Simulation summary

r2SCAN+rVV10 gives C$_7$H$_{14}$Cl$_2$N$_6$OS$_2$ in P-1, no. 2 an average net Bader charge per C atom of 0.55 e, an average net Bader charge per H atom of 0.36 e, an average net Bader charge per O atom of -1.18 e, an average net Bader charge per N atom of -1.11 e, an average net Bader charge per S atom of 0.26 e and an average net Bader charge per Cl atom of -0.76 e.

r2SCAN predicts that LiSiBO$_4$ in I-4, no. 82 has an average net Bader charge per Li atom of 0.91 e, an average net Bader charge per Si atom of 3.33 e, an average net Bader charge per B atom of 2.45 e and an average net Bader charge per O atom of -1.67 e.

r2SCAN+rVV10 gives Sr$_2$Sc$_3$Bi$_4$ in P2$_1$/c, no. 14 an average net Bader charge per Sr atom of 1.33 e, an average net Bader charge per Sc atom of 1.45 e and an average net Bader charge per Bi atom of -1.76 e.

r2SCAN gives ScNiIrAl in F-43m, no. 216 an average net Bader charge per Sc atom of 1.57 e, an average net Bader charge per Ni atom of -0.71 e, an average net Bader charge per Ir atom of -2.64 e and an average net Bader charge per Al atom of 1.78 e.